Computed values

DyNiGa4 [#63] | linear response in r²SCAN | electron-phonon interaction constant λ 0.43
TiTaN2 [#166] | r²SCAN | shear modulus μ 168 GPa | E-modulus 428 GPa
Tb3GaTe2 [#71] | r²SCAN | enthalpy of formation -1.34 eV per atom
TiCoPt2 [#123] | r²SCAN | mass density 14.71 g/cc | energy above the lowest-energy combination of other phases -21 meV atom⁻¹ | energy of cohesion 5.95 eV per atom | DOS at the Fermi level 0.25 per eV per atom